First-principles data

With PET-OMat-S (machine-learned potential), we obtain for a (110)-oriented surface of face-centered cubic cobalt (10.0 Å thick film) a surface energy σ of 2.50 J/m^2. Measurements on Co (Fm-3m) find a mean surface energy of 2.282 J/m² (high temperature, near melting point).
Calculations on the (010) surface of GaAl3PSb3 (space group Cm) (10.6 Å film) with DFT (PBEsol) yield an E_vac − E_CBM of 4.44 eV.